Simulation summary

Formula	Symmetry	Method	Result
Sc<sub>3</sub>CoSi<sub>3</sub>	C2/m, no. 12	r2SCAN	Fermi-level DOS projected onto Sc 3d orbitals (per eV per Sc atom) 0.59; Fermi-level DOS projected onto Co 3d orbitals (per eV per Co atom) 0.57; Fermi-level DOS projected onto Si 3p orbitals (per eV per Si atom) 0.17
FeCo<sub>5</sub>	P-62m, no. 189	r2SCAN	Fermi-level DOS projected onto Fe 3d orbitals (per eV per Fe atom) 1.12; Fermi-level DOS projected onto Co 3d orbitals (per eV per Co atom) 0.99
YAu<sub>3</sub>Si<sub>2</sub>	C2/m, no. 12	r2SCAN	Fermi-level DOS projected onto Y 4d orbitals (per eV per Y atom) 0.48; Fermi-level DOS projected onto Au 5d orbitals (per eV per Au atom) 0.11; Fermi-level DOS projected onto Si 3p orbitals (per eV per Si atom) 0.40
Pd<sub>8</sub>In<sub>2</sub>Ga	Immm, no. 71	r2SCAN	Fermi-level DOS projected onto Pd 4d orbitals (per eV per Pd atom) 0.20; Fermi-level DOS projected onto In 5s orbitals (per eV per In atom) 0.063; Fermi-level DOS projected onto In 5p orbitals (per eV per In atom) 0.32; Fermi-level DOS projected onto Ga 4s orbitals (per eV per Ga atom) 0.056; Fermi-level DOS projected onto Ga 4p orbitals (per eV per Ga atom) 0.33
BaPd<sub>2</sub>In<sub>4</sub>	Pnma, no. 62	r2SCAN	Fermi-level DOS projected onto Ba 5d orbitals (per eV per Ba atom) 0.43; Fermi-level DOS projected onto Pd 4d orbitals (per eV per Pd atom) 0.16; Fermi-level DOS projected onto In 5s orbitals (per eV per In atom) 0.046; Fermi-level DOS projected onto In 5p orbitals (per eV per In atom) 0.35
CuMnCr<sub>4</sub>S<sub>8</sub>	F-43m, no. 216	r2SCAN	Fermi-level DOS projected onto Cu 3d orbitals (per eV per Cu atom) 0.54; Fermi-level DOS projected onto Mn 3d orbitals (per eV per Mn atom) 0.23; Fermi-level DOS projected onto Cr 3d orbitals (per eV per Cr atom) 0.27; Fermi-level DOS projected onto S 3p orbitals (per eV per S atom) 0.34
Sc<sub>2</sub>Fe<sub>5</sub>SiB<sub>2</sub>	Pbam, no. 55	r2SCAN	Fermi-level DOS projected onto Sc 3d orbitals (per eV per Sc atom) 0.29; Fermi-level DOS projected onto Fe 3d orbitals (per eV per Fe atom) 0.53; Fermi-level DOS projected onto Si 3p orbitals (per eV per Si atom) 0.086; Fermi-level DOS projected onto B 2p orbitals (per eV per B atom) 0.086
Zr<sub>2</sub>RuPd	P4/mmm, no. 123	r2SCAN	Fermi-level DOS projected onto Zr 4d orbitals (per eV per Zr atom) 0.95; Fermi-level DOS projected onto Ru 4d orbitals (per eV per Ru atom) 0.47; Fermi-level DOS projected onto Pd 4d orbitals (per eV per Pd atom) 0.34
RuTa<sub>4</sub>S<sub>8</sub>	P6<sub>3</sub>/mmc, no. 194	r2SCAN	Fermi-level DOS projected onto Ru 4d orbitals (per eV per Ru atom) 0.38; Fermi-level DOS projected onto Ta 5d orbitals (per eV per Ta atom) 0.37; Fermi-level DOS projected onto S 3p orbitals (per eV per S atom) 0.071
Hf2CP	P63/mmc	r2SCAN	Fermi-level DOS projected onto Hf 5d orbitals (per eV per Hf atom) 0.58; Fermi-level DOS projected onto C 2p orbitals (per eV per C atom) 0.093; Fermi-level DOS projected onto P 3p orbitals (per eV per P atom) 0.16
CoPd2Pt6	P-6m2	r2SCAN	Fermi-level DOS projected onto Co 3d orbitals (per eV per Co atom) 1.17; Fermi-level DOS projected onto Pd 4d orbitals (per eV per Pd atom) 1.38; Fermi-level DOS projected onto Pt 5d orbitals (per eV per Pt atom) 0.90
Sr<sub>3</sub>IrN<sub>3</sub>	P6<sub>3</sub>/m, no. 176	r2SCAN	Fermi-level DOS projected onto Sr 4d orbitals (per eV per Sr atom) 0.29; Fermi-level DOS projected onto Ir 5d orbitals (per eV per Ir atom) 0.88; Fermi-level DOS projected onto N 2p orbitals (per eV per N atom) 0.41
HgVCl<sub>3</sub>	P-1, no. 2	r2SCAN+U+rVV10	Fermi-level DOS projected onto Hg 5d orbitals (per eV per Hg atom) 0.007; Fermi-level DOS projected onto V 3d orbitals (per eV per V atom) 1.37; Fermi-level DOS projected onto Cl 3p orbitals (per eV per Cl atom) 0.11
ZrTi<sub>2</sub>NiIr<sub>2</sub>Al<sub>3</sub>	Amm2, no. 38	r2SCAN	Fermi-level DOS projected onto Zr 4d orbitals (per eV per Zr atom) 0.22; Fermi-level DOS projected onto Ti 3d orbitals (per eV per Ti atom) 0.24; Fermi-level DOS projected onto Ni 3d orbitals (per eV per Ni atom) 0.23; Fermi-level DOS projected onto Ir 5d orbitals (per eV per Ir atom) 0.086; Fermi-level DOS projected onto Al 3p orbitals (per eV per Al atom) 0.14
NbNi4Ge2	P42/mnm	r2SCAN	Fermi-level DOS projected onto Nb 4d orbitals (per eV per Nb atom) 1.48; Fermi-level DOS projected onto Ni 3d orbitals (per eV per Ni atom) 0.78; Fermi-level DOS projected onto Ge 4s orbitals (per eV per Ge atom) 0.032; Fermi-level DOS projected onto Ge 4p orbitals (per eV per Ge atom) 0.25
La<sub>2</sub>Fe<sub>3</sub>Si<sub>5</sub>	Ibam, no. 72	r2SCAN	Fermi-level DOS projected onto La 5d orbitals (per eV per La atom) 0.36; Fermi-level DOS projected onto La 4f orbitals (per eV per La atom) 0.064; Fermi-level DOS projected onto Fe 3d orbitals (per eV per Fe atom) 0.66; Fermi-level DOS projected onto Si 3p orbitals (per eV per Si atom) 0.14